Calculated properties

SnGe6Se2S3Te2 in Imm2 by DFT (r2SCAN) (remark: doubtful: the cell and its end members may not have kept one structure) => mixing enthalpy with respect to Imm2 SnGe6Se5Te2 and Imm2 SnGe6S5Te2 6.066 meV/atom